crystal	system	functional	remark	electromechanical coupling kt² [%]
beryllium- and hafnium-codoped wurtzite GaN, with 16.7% and 16.7% of cation sites occupied, respectively	fully relaxed, single Ga₃₂Be₈Hf₈N₄₈ SQS	r2SCAN	not checked against measurements	8.2
beryllium- and zirconium-codoped wurtzite GaN, with 25% and 25% of cation sites occupied, respectively	fully relaxed, single Ga₂₄Be₁₂Zr₁₂N₄₈ SQS	LDA	not checked against measurements	5.8
zinc- and zirconium-codoped wurtzite GaN, with 8.33% and 8.33% of cation sites occupied, respectively	(0001) growth plane, +2% biaxial strain, disorder represented by a single quasi-random Ga₄₀Zn₄Zr₄N₄₈ supercell	r2SCAN	not checked against measurements	5.3
wurtzite GaN with Sr on 4.17% of the cation sites and Ge on 4.17% of the cation sites	stress-free, one quasi-random Ga44Sr2Ge2N48 cell	PBEsol	not checked against measurements	1.5